PBEsol run on C40 tantalum disilicide(11-20) slab in P6₄22, 10.3 Å slab finished: work function = 4.31 eV; vs measured: TaSi2 (P6222): work function = 4.71 eV (298 K)
SOGGA run on Te3As4 in R-3m, P substituting for As (3-fold site), 1 in 16 (remark: doubtful: it includes the strain energy of another functional's geometry) finished: ΔE_sub = 0.35 eV
r2SCAN run on Sc₄Au₃Sn(10-10) slab in R-3m, 6.9 Å slab finished: work function = 3.51 eV
r2SCAN-L run on TiNi₂Cu in P4/mmm, Pt dopant on a Ni site, doped with 25% platinum finished: mean density of states in a window of roughly ±0.4 eV centred on E_F = 0.497 states/eV per atom
HSE06 run on ScAuOSe in P2₁, neutral Sc monovacancy (site 2 of 2), supercell of 32 atoms finished: theoretical occupied-unoccupied gap = 0.000 eV
HISS run on ErTiGe, (001) film, about 8 Å thick, with Y for the outermost Er finished: mean density of states in a window of roughly ±0.2 eV centred on E_F = 0.481 states/eV per atom
HSE06 run on Tl₂HgSnS₄ in C2 finished: theoretical bandgap = 2.31 eV
HSE06 run on CaIr2B2, (010) film, about 9 Å thick finished: mean density of states in a window of roughly ±0.2 eV centred on E_F = 0.281 states/eV per atom